Compound, Case, Theory, Remark, Cl-Mg distance in the product between the atoms that were meant to bond [angstrom]
MgF2(110), "ligand transfer F* + SiCl(CH3)3 → Cl* + SiF(CH3)3, which hands Cl to a top Mg atom (originally bonded to 5 F), 1.58 nm² cell", r2SCAN+rVV10, the ligand ends on another atom, 3.81